An indium-for-rhodium substitution (site 1 of 2) in NbRh (Pmma, orthorhombic) (1-in-12 replacement) was studied in DFT-PBEsol, where its substitution energy equals 1.17 eV.

CaAsSe3 (P1) was studied in DFT-PBEsol (remark: doubtful), where its average ε∞ equals 11.34 and its isotropically averaged refractive index n(λ → ∞) equals 3.368.

Within DFT-HSE06, an aluminum-for-beryllium substitution in BeS3Zn2 (Imm2, orthorhombic) (1-in-5 replacement) is found to have a calculated largest Eg near the Fermi energy of 3.874 eV and a calculated ε(lowest unoccupied) − ε(highest occupied) of 0.000 eV.

CdSe4Sn3(10-10) (R-3m, rhombohedral) (slab thickness = 4.8 Å) was studied in HISS (remark: doubtful: the cells may differ in a second way, such as a distortion that only some of them made, so their differences needn't come from the stated change), where its calculated lowest direct band-gap energy E_dir equals 0.893 eV.